When P<sub>O</sub> (next to 2 Nb) in monoclinic NbO<sub>5</sub>Ta (P2/m) (1-in-20 replacement) is calculated with GGA-PBE, the unit cell dimension a is 3.853 Å, the length of lattice vector b is 7.759 Å, the c-axis lattice parameter is 7.118 Å, the average bond length at the dopant site (2 nearest neighbors) is 2.294 Å and the volumetric strain based on volume per atom is 3.960 %.

When the (010) monoclinic BiSbSeTe<sub>2</sub> surface (Cm) (film thickness 8.5 Å) is calculated with PBE+D3 (remark: doubtful: it includes the strain energy of another functional's geometry), the E<sub>surf</sub> is 0.62 J/m^2.